DFT results

indium zinc oxide (amorphous, 1 In per 5 Zn), Zn atom (neighbours O at 1.90, 1.92 and 2.12 Å; H at 1.73 Å; nearest metal In at 2.77 Å; 1.73 Å from the defect) at an O vacancy holding one H (charge -1; as H on metal; the missing O was bonded to 1 In and 3 Zn; nearest metals Zn at 1.7 Å, Zn at 1.9 Å, In at 2.1 Å, Zn at 2.6 Å and Zn at 2.9 Å) | LAK on r²SCAN geometries (remark: such values missed their lab check; a learned potential made the glass; it may ionize in a larger cell; metals trap two of the electrons, and in HSE06 such forms are almost never as stable as charge +1) | QCC C_Q for Zn-67 -26.7 MHz | quadrupolar asymmetry 0.64
non-crystalline In–Ga–Zn oxide with [In]:[Ga]:[Zn] = 2:1:3, Zn atom (bonded to 4 O; 3.16 Å from the defect) at an O vacancy (charge +2; the missing O was bonded to 2 In and 1 Zn; nearest metals Zn at 2.4 Å, Zn at 2.6 Å, In at 2.7 Å, In at 3.0 Å and In at 3.1 Å) | DFT-r2SCAN (remark: such values missed their lab check; a learned potential made the glass) | QCC C_Q for Zn-67 19.5 MHz | quadrupolar asymmetry 0.22